{"compound": "YRh2Al", "space_group": "Fm-3m", "method": "DFT-r2SCAN", "free-carrier plasma frequency [eV]": 2.66, "root-mean-square Fermi velocity [×10⁵ m/s]": 5.13, "bulk resistivity × electron mean free path [×10⁻¹⁶ Ω m²]": 38.8}
{"compound": "La6Sb2As3Te", "space_group": "C2/m", "method": "r2SCAN+rVV10", "free-carrier plasma frequency [eV]": 2.66, "root-mean-square Fermi velocity [×10⁵ m/s]": 6.17, "bulk resistivity × electron mean free path [×10⁻¹⁶ Ω m²]": 43.4, "lowest plasma frequency ω_p [eV]": 2.50, "highest plasma frequency ω_p in any direction [eV]": 2.78, "resistivity scaling figure of merit ρλ for the best axis [×10⁻¹⁶ Ω m²]": 39.2}
{"compound": "Ca2Ag7Al12", "space_group": "P-6", "method": "DFT-r2SCAN", "free-carrier plasma frequency [eV]": 3.93, "root-mean-square Fermi velocity [×10⁵ m/s]": 6.24, "bulk resistivity × electron mean free path [×10⁻¹⁶ Ω m²]": 21.1, "lowest plasma frequency ω_p [eV]": 3.32, "highest plasma frequency ω_p in any direction [eV]": 4.93, "resistivity scaling figure of merit ρλ for the best axis [×10⁻¹⁶ Ω m²]": 13.7}
{"compound": "Zr5Ge3B", "space_group": "P6_3/mcm", "method": "DFT-r2SCAN", "free-carrier plasma frequency [eV]": 2.79, "root-mean-square Fermi velocity [×10⁵ m/s]": 2.93, "bulk resistivity × electron mean free path [×10⁻¹⁶ Ω m²]": 20.3, "lowest plasma frequency ω_p [eV]": 2.00, "highest plasma frequency ω_p in any direction [eV]": 3.91, "resistivity scaling figure of merit ρλ for the best axis [×10⁻¹⁶ Ω m²]": 11.1}
{"compound": "ZrPd3Au2", "space_group": "Cmmm", "method": "DFT-r2SCAN", "free-carrier plasma frequency [eV]": 4.28, "root-mean-square Fermi velocity [×10⁵ m/s]": 6.11, "bulk resistivity × electron mean free path [×10⁻¹⁶ Ω m²]": 17.5, "lowest plasma frequency ω_p [eV]": 2.92, "highest plasma frequency ω_p in any direction [eV]": 5.11, "resistivity scaling figure of merit ρλ for the best axis [×10⁻¹⁶ Ω m²]": 12.2}
{"compound": "Pd2AuZn6", "space_group": "P-62m", "method": "DFT-r2SCAN", "free-carrier plasma frequency [eV]": 6.77, "root-mean-square Fermi velocity [×10⁵ m/s]": 9.53, "bulk resistivity × electron mean free path [×10⁻¹⁶ Ω m²]": 11.4, "lowest plasma frequency ω_p [eV]": 5.59, "highest plasma frequency ω_p in any direction [eV]": 7.29, "resistivity scaling figure of merit ρλ for the best axis [×10⁻¹⁶ Ω m²]": 10.7}
{"compound": "La12ZnSi5", "space_group": "Immm", "method": "DFT-r2SCAN", "free-carrier plasma frequency [eV]": 1.69, "root-mean-square Fermi velocity [×10⁵ m/s]": 1.84, "bulk resistivity × electron mean free path [×10⁻¹⁶ Ω m²]": 35.3, "lowest plasma frequency ω_p [eV]": 1.42, "highest plasma frequency ω_p in any direction [eV]": 1.82, "resistivity scaling figure of merit ρλ for the best axis [×10⁻¹⁶ Ω m²]": 30.2}
{"compound": "PtSnGe", "space_group": "F-43m", "method": "DFT-r2SCAN", "free-carrier plasma frequency [eV]": 5.96, "root-mean-square Fermi velocity [×10⁵ m/s]": 9.22, "bulk resistivity × electron mean free path [×10⁻¹⁶ Ω m²]": 13.2}
{"compound": "Co2PdPtGe2", "space_group": "P4mm", "method": "DFT-r2SCAN", "free-carrier plasma frequency [eV]": 1.67, "root-mean-square Fermi velocity [×10⁵ m/s]": 2.34, "bulk resistivity × electron mean free path [×10⁻¹⁶ Ω m²]": 47.1, "lowest plasma frequency ω_p [eV]": 1.52, "highest plasma frequency ω_p in any direction [eV]": 1.73, "resistivity scaling figure of merit ρλ for the best axis [×10⁻¹⁶ Ω m²]": 45.0}
{"compound": "Mg2Al7", "space_group": "P-31m", "method": "DFT-r2SCAN", "free-carrier plasma frequency [eV]": 9.61, "root-mean-square Fermi velocity [×10⁵ m/s]": 12.6, "bulk resistivity × electron mean free path [×10⁻¹⁶ Ω m²]": 7.02, "lowest plasma frequency ω_p [eV]": 9.55, "highest plasma frequency ω_p in any direction [eV]": 9.64, "resistivity scaling figure of merit ρλ for the best axis [×10⁻¹⁶ Ω m²]": 6.88}
{"compound": "Ti3Sb", "space_group": "Pmmn", "method": "DFT-r2SCAN", "free-carrier plasma frequency [eV]": 2.14, "root-mean-square Fermi velocity [×10⁵ m/s]": 2.01, "bulk resistivity × electron mean free path [×10⁻¹⁶ Ω m²]": 23.6, "lowest plasma frequency ω_p [eV]": 1.09, "highest plasma frequency ω_p in any direction [eV]": 2.67, "resistivity scaling figure of merit ρλ for the best axis [×10⁻¹⁶ Ω m²]": 15.6}
{"compound": "Cs4KMn3Br12", "space_group": "Im-3m", "method": "r2SCAN+U+rVV10", "free-carrier plasma frequency [eV]": 0.96, "root-mean-square Fermi velocity [×10⁵ m/s]": 1.85, "bulk resistivity × electron mean free path [×10⁻¹⁶ Ω m²]": 106, "current spin polarisation P [%]": 100}
{"compound": "TaMoCo", "space_group": "Ima2", "method": "DFT-r2SCAN", "free-carrier plasma frequency [eV]": 3.33, "root-mean-square Fermi velocity [×10⁵ m/s]": 2.46, "bulk resistivity × electron mean free path [×10⁻¹⁶ Ω m²]": 11.9, "lowest plasma frequency ω_p [eV]": 3.27, "highest plasma frequency ω_p in any direction [eV]": 3.37, "resistivity scaling figure of merit ρλ for the best axis [×10⁻¹⁶ Ω m²]": 11.3}
{"compound": "MnRh2Ir5", "space_group": "I4/mmm", "method": "DFT-r2SCAN", "free-carrier plasma frequency [eV]": 5.84, "root-mean-square Fermi velocity [×10⁵ m/s]": 4.30, "bulk resistivity × electron mean free path [×10⁻¹⁶ Ω m²]": 6.93, "lowest plasma frequency ω_p [eV]": 4.38, "highest plasma frequency ω_p in any direction [eV]": 6.44, "resistivity scaling figure of merit ρλ for the best axis [×10⁻¹⁶ Ω m²]": 5.90}
{"compound": "Pd3Pt", "space_group": "Cmmm", "method": "DFT-r2SCAN", "free-carrier plasma frequency [eV]": 6.70, "root-mean-square Fermi velocity [×10⁵ m/s]": 4.18, "bulk resistivity × electron mean free path [×10⁻¹⁶ Ω m²]": 5.70, "lowest plasma frequency ω_p [eV]": 6.47, "highest plasma frequency ω_p in any direction [eV]": 7.08, "resistivity scaling figure of merit ρλ for the best axis [×10⁻¹⁶ Ω m²]": 5.17}
{"compound": "Ga4Al", "space_group": "P4/mmm", "method": "DFT-r2SCAN", "free-carrier plasma frequency [eV]": 8.64, "root-mean-square Fermi velocity [×10⁵ m/s]": 12.0, "bulk resistivity × electron mean free path [×10⁻¹⁶ Ω m²]": 8.31, "lowest plasma frequency ω_p [eV]": 8.22, "highest plasma frequency ω_p in any direction [eV]": 9.43, "resistivity scaling figure of merit ρλ for the best axis [×10⁻¹⁶ Ω m²]": 7.23}
{"compound": "Ca7Au3", "space_group": "Pbca", "method": "DFT-r2SCAN", "free-carrier plasma frequency [eV]": 1.67, "root-mean-square Fermi velocity [×10⁵ m/s]": 2.34, "bulk resistivity × electron mean free path [×10⁻¹⁶ Ω m²]": 44.6, "lowest plasma frequency ω_p [eV]": 1.42, "highest plasma frequency ω_p in any direction [eV]": 1.91, "resistivity scaling figure of merit ρλ for the best axis [×10⁻¹⁶ Ω m²]": 35.3}
{"compound": "RhPdBi6", "space_group": "C2/m", "method": "r2SCAN+rVV10", "free-carrier plasma frequency [eV]": 2.57, "root-mean-square Fermi velocity [×10⁵ m/s]": 4.26, "bulk resistivity × electron mean free path [×10⁻¹⁶ Ω m²]": 33.7, "lowest plasma frequency ω_p [eV]": 2.45, "highest plasma frequency ω_p in any direction [eV]": 2.66, "resistivity scaling figure of merit ρλ for the best axis [×10⁻¹⁶ Ω m²]": 32.0}
{"compound": "Rh7Pt4Ga", "space_group": "P-1", "method": "DFT-r2SCAN", "free-carrier plasma frequency [eV]": 4.29, "root-mean-square Fermi velocity [×10⁵ m/s]": 2.86, "bulk resistivity × electron mean free path [×10⁻¹⁶ Ω m²]": 8.45, "lowest plasma frequency ω_p [eV]": 3.79, "highest plasma frequency ω_p in any direction [eV]": 4.99, "resistivity scaling figure of merit ρλ for the best axis [×10⁻¹⁶ Ω m²]": 6.74}
{"compound": "Hf6C5", "space_group": "C2/m", "method": "DFT-r2SCAN", "free-carrier plasma frequency [eV]": 3.74, "root-mean-square Fermi velocity [×10⁵ m/s]": 5.88, "bulk resistivity × electron mean free path [×10⁻¹⁶ Ω m²]": 21.5, "lowest plasma frequency ω_p [eV]": 3.15, "highest plasma frequency ω_p in any direction [eV]": 4.18, "resistivity scaling figure of merit ρλ for the best axis [×10⁻¹⁶ Ω m²]": 17.5}
{"compound": "CaRh6Sn6", "space_group": "Immm", "method": "DFT-r2SCAN", "free-carrier plasma frequency [eV]": 3.97, "root-mean-square Fermi velocity [×10⁵ m/s]": 6.27, "bulk resistivity × electron mean free path [×10⁻¹⁶ Ω m²]": 22.1, "lowest plasma frequency ω_p [eV]": 1.88, "highest plasma frequency ω_p in any direction [eV]": 6.31, "resistivity scaling figure of merit ρλ for the best axis [×10⁻¹⁶ Ω m²]": 9.22}
{"compound": "Hf3Mo2Pd", "space_group": "Cmmm", "method": "DFT-r2SCAN", "free-carrier plasma frequency [eV]": 5.06, "root-mean-square Fermi velocity [×10⁵ m/s]": 4.14, "bulk resistivity × electron mean free path [×10⁻¹⁶ Ω m²]": 8.80, "lowest plasma frequency ω_p [eV]": 4.54, "highest plasma frequency ω_p in any direction [eV]": 5.96, "resistivity scaling figure of merit ρλ for the best axis [×10⁻¹⁶ Ω m²]": 6.43}
{"compound": "YMgCu2", "space_group": "Amm2", "method": "DFT-r2SCAN", "free-carrier plasma frequency [eV]": 4.91, "root-mean-square Fermi velocity [×10⁵ m/s]": 5.16, "bulk resistivity × electron mean free path [×10⁻¹⁶ Ω m²]": 11.9, "lowest plasma frequency ω_p [eV]": 3.87, "highest plasma frequency ω_p in any direction [eV]": 5.61, "resistivity scaling figure of merit ρλ for the best axis [×10⁻¹⁶ Ω m²]": 9.53}
{"compound": "LaRhPdIn2", "space_group": "P4/nmm", "method": "DFT-r2SCAN", "free-carrier plasma frequency [eV]": 3.94, "root-mean-square Fermi velocity [×10⁵ m/s]": 4.84, "bulk resistivity × electron mean free path [×10⁻¹⁶ Ω m²]": 16.9, "lowest plasma frequency ω_p [eV]": 3.36, "highest plasma frequency ω_p in any direction [eV]": 4.20, "resistivity scaling figure of merit ρλ for the best axis [×10⁻¹⁶ Ω m²]": 14.5}